Calculated properties

Li2LuCl5 [I4/m, no. 87], -1.5% strain applied along the [110] axis
functional: HSE06@PBE
calculated band gap E_g: 6.37 eV

SrCaHf2O6 [P4/mmm, no. 123]
functional: rSCAN
calculated band gap E_g: 4.28 eV